DFT results

fluorite-type CoSi$_{2}$
functional: r2SCAN
remark: without LO-TO splitting
highest optical phonon frequency at Γ: 348 cm⁻¹

HfTiS$_{4}$ (space group P-4m2)
functional: r2SCAN
atomic volume: 19 Å3/atom

Ga$_{2}$B$_{2}$N$_{3}$P (space group Pmm2)
functional: HSE06@PBE
computed smallest valence-to-conduction band gap at the same k-point: 2.607 eV

ZrTa2Si6 (space group C222), -0.8% biaxial strain in the (010) plane
functional: r2SCAN
maximum distance from Zr to its first-shell neighbors: 2.888 Å
ε$_{⊥}$ (normal to the (010) plane): 0.272 %

As (space group Pm-3m)
functional: PBE
average DOS within approximately ±0.2 eV of the Fermi level: 0.440 states/eV per atom

Ga2AlAs3 (space group I-4m2), +2% uniaxial strain along [110]
functional: TPSS
atomic volume: 23 Å3/atom

In$_{3}$B$_{4}$N$_{7}$ (space group Cm), under 2 GPa
functional: r²SCANh
computed VBM–CBM gap: 3.0 eV

NaMnAs (space group P4/nmm), -2.4% (110) biaxial strain
functional: TASK
total magnetic moment per atom: 0.0 μB per atom

SnCdS$_{2}$, nanosheet, cell parameters taken from SnCdSe$_{2}$
functional: rSCAN
electron effective mass: 0.39 m0

GeBi$_{3}$SbTe$_{7}$ (space group P3m1)
functional: PBE0@PBE
remark: doubtful: the step to a band edge, which was taken from another method's bands, may not hold here
computed smallest valence-to-conduction band gap at the same k-point: 1.013 eV

GeSiC$_{2}$ (space group P-6m2), -1% strain applied along the [0001] axis
functional: PBE
computed smallest valence-to-conduction band gap at the same k-point: 1.520 eV

Y$_{2}$InN$_{3}$ (space group P-3m1)
functional: PBE
crystallographic density D$_{x}$: 6.550 g/cc
mean distance to the closest neighbouring atom: 2.410 Å
a-axis length: 3.453 Å
c lattice constant: 8.217 Å
Y-site bond length averaged over the 6 nearest neighbours: 2.426 Å